Computed values

Within optB88-vdW, Al6Cu2Pt3Rh (I4mm) (under biaxial strain of +2% in the (001) plane) is found to have a DOS near EF (about ±0.4 eV) of 0.367 states/eV per atom and a half-trace of the in-plane stress tensor (compression negative) of 3.180 GPa.
TaNi3 (Fmmm) was studied in HSE06, where its DOS near EF (about ±0.4 eV) equals 0.257 states/eV per atom.
In6N3PAs2 (P31m) (at 6 GPa) was studied in r2SCAN, where its DOS near EF (about ±0.4 eV) equals 0.121 states/eV per atom.
Within GFN1-xTB (tight binding), ordered Ge0.5Si5.5C (R3m) is found to have a DOS near EF (about ±0.4 eV) of 0.122 states/eV per atom.
BFe6Si2 (P-62m) was studied in HISS, where its DOS near EF (about ±0.4 eV) equals 0.250 states/eV per atom, its spin polarization P close to the Fermi level equals -16.63 % and its maximum atom-resolved spin moment equals 2.796 μ_B.
Within HSE06, Sc3RhZn2 (P4/mmm) is found to have a DOS near EF (about ±0.4 eV) of 0.480 states/eV per atom.
Al2InMg3Y6 (Immm) was studied in LDA, where its DOS near EF (about ±0.4 eV) equals 0.625 states/eV per atom.
Within PBEsol, MgMnSn (P4/nmm) is found to have a DOS near EF (about ±0.4 eV) of 0.595 states/eV per atom, a GH of 26.84 GPa, a polycrystalline Young's modulus (Hill) of 70.15 GPa, a highest zone-center phonon frequency of the computed cell of 260.7 cm-1, a maximum atom-resolved spin moment of 3.126 μ_B and a Poisson's ratio (Voigt–Reuss–Hill average) of 0.307.
Within r2SCAN, LaCu2Hg2 (Fmmm) is found to have a DOS near EF (about ±0.4 eV) of 0.593 states/eV per atom and a highest zone-center phonon frequency of the computed cell of 226.8 cm-1.
Mo3Ta (Immm) was studied in PBEsol, where its DOS near EF (about ±0.4 eV) equals 0.500 states/eV per atom.
Within HSE06, CdPd2Pt2 (Immm) is found to have a DOS near EF (about ±0.4 eV) of 0.627 states/eV per atom.
Within HSE06, ZnZr2 (C2/m) is found to have a DOS near EF (about ±0.4 eV) of 0.663 states/eV per atom.
Within HSE06, CdSe2Sn (P4/mmm) is found to have a DOS near EF (about ±0.4 eV) of 0.128 states/eV per atom.
B4Mn3 (Immm) was studied in WC, where its DOS near EF (about ±0.4 eV) equals 0.587 states/eV per atom, its spin polarization P close to the Fermi level equals 16.60 % and its maximum atom-resolved spin moment equals 1.844 μ_B. As measured, it has an ordered moment of 0.44 μB (powder, for Mn, Mn at 4(g) site, neutron diffraction).
Within LDA, Nb5S6Ta (P-31m) (under biaxial strain of +3% in the (0001) plane) is found to have a DOS near EF (about ±0.4 eV) of 0.617 states/eV per atom and a half-trace of the in-plane stress tensor (compression negative) of 8.710 GPa.
AgBr4FeNa (P2/m) was studied in LDA, where its DOS near EF (about ±0.4 eV) equals 0.579 states/eV per atom, its spin polarization P close to the Fermi level equals -99.94 % and its maximum atom-resolved spin moment equals 3.458 μ_B.
Within r2SCAN, PbSn2Ta9 (C2/m) (under biaxial strain of -1.2% in the (100) plane) is found to have a DOS near EF (about ±0.4 eV) of 0.674 states/eV per atom, a strain energy Es of 3.490 meV atom⁻¹ and a half-trace of the in-plane stress tensor (compression negative) of -2.413 GPa.
Within PBEsol, CrMo3Ti2 (R-3m) is found to have a DOS near EF (about ±0.4 eV) of 0.701 states/eV per atom, a GH of 67.77 GPa, a polycrystalline Young's modulus (Hill) of 183.4 GPa, a highest zone-center phonon frequency of the computed cell of 384.7 cm-1, a ΔE_mix vs. Fd-3m TiCr2 and Fd-3m TiMo2 of 17.11 meV atom⁻¹ and a Poisson's ratio (Voigt–Reuss–Hill average) of 0.353.
Co3NiTe8 (R-3) was studied in PBEsol, where its DOS near EF (about ±0.4 eV) equals 0.653 states/eV per atom, its GH equals 62.92 GPa, its polycrystalline Young's modulus (Hill) equals 156.8 GPa, its highest zone-center phonon frequency of the computed cell equals 228.2 cm-1, its ΔE_mix vs. Pa-3 NiTe2 and Pa-3 CoTe2 equals -1.304 meV atom⁻¹ and its Poisson's ratio (Voigt–Reuss–Hill average) equals 0.246.
Within PBEsol, ordered Hf2Zr0.5Ti0.5N2 (P2/m) is found to have a DOS near EF (about ±0.4 eV) of 0.495 states/eV per atom, a GH of 127.7 GPa, a polycrystalline Young's modulus (Hill) of 318.4 GPa, a highest zone-center phonon frequency of the computed cell of 560.1 cm-1, a ΔE_mix vs. R-3m Hf2ZrN2 and R-3m Hf2TiN2 of 12.17 meV atom⁻¹ and a Poisson's ratio (Voigt–Reuss–Hill average) of 0.247.
Within PBEsol, N3TaW2 (P63mc) is found to have a DOS near EF (about ±0.4 eV) of 0.674 states/eV per atom.
Mg5Pd3YZn3 (Imm2) was studied in SOGGA, where its DOS near EF (about ±0.4 eV) equals 0.390 states/eV per atom.
Within LDA, Ir4Co (I4/m) is found to have a DOS near EF (about ±0.4 eV) of 1.213 states/eV per atom, a spin polarization P close to the Fermi level of -0.94 % and a maximum atom-resolved spin moment of 0.750 μ_B.
Within optPBE-vdW, hexagonal Ni3Sn is found to have a DOS near EF (about ±0.4 eV) of 0.884 states/eV per atom.
Ag4O3 (I41/amd) was studied in LDA, where its DOS near EF (about ±0.4 eV) equals 0.428 states/eV per atom.
Within r2SCAN, ordered Al0.5Ga0.5 (Cm) is found to have a DOS near EF (about ±0.4 eV) of 0.192 states/eV per atom and a highest zone-center phonon frequency of the computed cell of 388.3 cm-1.
Within HSE06, ordered La3PSe1.5S0.5 (C2) is found to have a DOS near EF (about ±0.4 eV) of 0.368 states/eV per atom.
WTiSe3Te (P3m1) (-4.5% biaxial strain in the (0001) plane) was studied in HSE06+D3(BJ), where its DOS near EF (about ±0.4 eV) equals 0.245 states/eV per atom, its strain energy Es equals 43.40 meV atom⁻¹ and its half-trace of the in-plane stress tensor (compression negative) equals -7.882 GPa.
Within AM05, Pt4TaV3 (I4/mmm) is found to have a DOS near EF (about ±0.4 eV) of 0.823 states/eV per atom.
Zr6Zn4InSn (I4/mmm) was studied in optB86b-vdW, where its DOS near EF (about ±0.4 eV) equals 0.776 states/eV per atom.
Within r2SCAN, InPt4Sn7 (P-43m) (remark: doubtful) is found to have a DOS near EF (about ±0.4 eV) of 0.343 states/eV per atom and a ΔE_mix vs. Fm-3m PtSn2 and Fm-3m PtIn2 of -22.64 meV atom⁻¹.
ordered BaMgAl2.5Ga0.5 (C222) was studied in r²SCAN+D3(BJ)-ATM, where its DOS near EF (about ±0.4 eV) equals 0.345 states/eV per atom and its ΔE_mix vs. I-4m2 BaMgGa3 and I-4m2 BaMgAl3 equals 17.37 meV atom⁻¹.